Simulation summary

| Compound | Space group | Case | Method | Result | lab value |
|---|---|---|---|---|---|
| Y₂Mn₃Ni | R3̄m, no. 166 | - | r2SCAN meta-GGA | total magnetic moment per atom 0.00 μB per atom | - |
| RaRhCuH6 | P213 | - | r2SCAN meta-GGA | ρ 6.18 g cm⁻³; formation energy ΔE_cp relative to the most competing phases 35 meV atom⁻¹; cohesive energy E_c 3.08 eV atom⁻¹ | - |
| Cr2SnBi4 | P21/m | - | r²SCAN+rVV10 | enthalpy of formation 0.07 eV atom⁻¹ | - |
| LiFe(SO₄)F | P2₁/c, no. 14 | - | r²SCAN+U | bulk modulus B 56 GPa | - |
| Co₃Rh₅ | P6₃/mmc, no. 194 | double counting: fixed, bands: r2scan, kelvin: 600 | r²SCAN+DMFT at 600 K with a fixed double counting, paramagnetic | E_g (DMFT, paramagnetic) 0.0 eV; largest screened local moment along one axis from paramagnetic DMFT 0.94 μ_B; largest equal-time local moment ⟨m_z²⟩^(1/2) from dynamical mean-field theory (DMFT) 1.71 μ_B | - |
| AgCuAl₂S₄ | I4̄, no. 82 | (121) slab | r2SCAN meta-GGA | surface energy γ 0.70 J/m² | - |
| ScRhB | Pmma | - | r2SCAN meta-GGA | ρ 6.82 g cm⁻³; formation energy ΔE_cp relative to the most competing phases 119 meV atom⁻¹; cohesive energy E_c 6.05 eV atom⁻¹; D(E_F) 0.35 per eV per atom | - |
| Zn3AlSb3 | P2/m | - | r²SCAN+rVV10 | total magnetic moment per atom 0.00 μB per atom | - |
| Ta₂Au₂Ge | P4/mbm, no. 127 | - | r2SCAN meta-GGA | enthalpy of formation 0.35 eV atom⁻¹ | - |
| Be(PF₆)F | R3̄, no. 148 | - | r²SCAN+rVV10 | calculated bandgap 8.39 eV | - |
| K₄FeTe₃ | P2₁3, no. 198 | - | r²SCAN+rVV10 | total magnetic moment per atom 0.00 μB per atom | - |
| Mg₃NiSb | P2₁/m, no. 11 | - | r²SCAN+rVV10 | total magnetic moment per atom 0.00 μB per atom | - |
| Lu₂CuFeO₅ | P6̄m2, no. 187 | - | r²SCAN+U | energy gain ΔE of the spin-spiral (SS) state vs. the lowest collinear state 10.4 meV per magnetic atom; spin rotation per unit length along the spiral propagation direction 716 ° per nm; spin-spiral wavelength λ 5 Å; angle away from parallel or antiparallel alignment for the spiral's nearest rotating spins 60 ° | - |
| RbCaScS3 | P21/m | - | r²SCANh | atomic volume 24.2 A^3/atom | - |
| Ni₃Sn | I4/mmm, no. 139 | - | r2SCAN meta-GGA | enthalpy of formation -0.11 eV atom⁻¹ | Ni3Sn (LT, P63/mmc): formation enthalpy = -93.8 kJ/mol, or -0.243 eV/atom (298 K) |
| CuNi₂PtO₅ | Cmmm, no. 65 | - | r²SCAN+U | calculated bandgap 0.00 eV | - |
| Sc₂Au₄ZnAl | P4/mmm, no. 123 | - | r2SCAN meta-GGA | atomic volume 17.5 A^3/atom | - |
| CrMoF₇ | P1, no. 1 | - | r²SCAN+U+rVV10 | calculated minimum direct band gap 1.87 eV | - |
| Rb3S2F | P63/m | - | r²SCAN+rVV10 | total magnetic moment per atom 0.00 μB per atom | - |
| Sr3La2As4 | P21/c | - | r2SCAN meta-GGA | calculated bandgap 1.10 eV | - |
| FePd₂ | Cmmm, no. 65 | - | r2SCAN meta-GGA | atomic volume 14.2 A^3/atom | - |
| CuTiTaO5 | P21/c | - | r2SCAN meta-GGA | shear modulus of elasticity 37.7 GPa; elastic modulus (E) 96.8 GPa | - |
| Cu2TiO5 | Cmcm | - | r2SCAN meta-GGA | total magnetic moment per atom 0.00 μB per atom | - |
| NiWSiO₆ | P1, no. 1 | - | r²SCAN+U | total magnetic moment per atom 0.00 μB per atom | - |
| CaSc₂Si₂ | I4/mmm, no. 139 | - | r2SCAN meta-GGA | total magnetic moment per atom 0.00 μB per atom | - |
| VH | Cccm, no. 66 | - | r2SCAN meta-GGA | total magnetic moment per atom 0.00 μB per atom | - |
| Cu₄HfO₄ | Immm, no. 71 | - | r2SCAN meta-GGA | enthalpy of formation -1.49 eV atom⁻¹ | - |
| Nb₄P₃ | I4̄3d, no. 220 | (611) slab | r2SCAN meta-GGA | surface energy γ 1.69 J/m² | - |
| Mn2SnBi | Pnma | - | r2SCAN meta-GGA | enthalpy of formation -0.01 eV atom⁻¹ | - |
| Nb₃MnP₄ | Amm2, no. 38 | - | r²SCAN+rVV10 | largest atom-resolved magnetic moment 3.28 μ_B; saturation magnetization 0.00 T; abs(P(E_F)) 0.00 %; energy of the lowest non-ferromagnetic order relative to the ferromagnetic state -140 meV per magnetic atom | - |
| Lu₄FeCo₃C₄ | P4₂/mmc, no. 131 | - | r2SCAN meta-GGA | ρ 9.45 g cm⁻³; formation energy ΔE_cp relative to the most competing phases 17 meV atom⁻¹; cohesive energy E_c 5.94 eV atom⁻¹; D(E_F) 0.26 per eV per atom | - |
| MoCo | P2₁/m, no. 11 | - | r2SCAN meta-GGA | shear modulus of elasticity 98 GPa; elastic modulus (E) 257 GPa | - |